formula & symmetry & case & method & remark & formation energy E$_f$ [eV] \\
\hline
Al$_2$Pt$_2$Ba & P4/nmm, no. 129 & neutral Pt$_\text{i}$ center, 30-atom supercell, referenced to the pure elements & r²SCAN+D3(BJ) & doubtful: it includes the strain energy of another functional's geometry & 0.19 \\